Calculated properties

Q: What does r²SCAN+rVV10 give for monoclinic zinc pyrovanadate (021) on a cubic cadmium selenide (110) substrate?
A: The W_sep is 0.705 J m⁻², the shortest interatomic distance across the interface is 2.26 Å and the dipole potential step across the interface is 0.860 eV.

Q: What does r²SCAN+rVV10 give for cubic diiridium phosphide (100) on a tetragonal Ba3In2O6 (001) substrate?
A: The shortest interatomic distance across the interface is 1.91 Å and the dipole potential step across the interface is 2.26 eV.